Calculated properties

[r²SCAN+rVV10 with HSE06 band edges] hexagonal CaAs (calcium arsenide) (No. 189), calcium vacancy (V_{Ca}), Wyckoff position 3g (0.65, 0, 0.5), chemical potential limit giving the lowest defect formation energy (remark: further charges may be stable): defect formation energy at the valence band maximum (q = -1) = 1.81 eV, defect formation energy at the valence band maximum (q = -2) = 2.27 eV
[r²SCAN+rVV10 with HSE06 band edges] BaY2Te4 (Pnma), K on Ba's site, in the growth that favours it most: defect formation energy at the valence band maximum (q = 0) = 0.63 eV, defect formation energy at the valence band maximum (q = -1) = 0.66 eV
[r²SCAN with HSE06 band edges] trigonal Sr3Al3Ge2SbO14 (No. 150), hydrogen at an interstitial site (H_{i}), in the growth regime where the defect forms most readily: defect formation energy at the valence band maximum (q = +1) = -2.04 eV, defect formation energy at the valence band maximum (q = -1) = 6.01 eV
[r²SCAN with HSE06 band edges] monoclinic Mg2Ge3O8 (No. 12), lithium atom occupying a magnesium lattice site (Li_{Mg}), in the growth regime where the defect forms most readily (remark: further charges may be stable): defect formation energy at the valence band maximum (q = +1) = 2.07 eV, defect formation energy at the valence band maximum (q = 0) = 1.60 eV, defect formation energy at the valence band maximum (q = -1) = 3.26 eV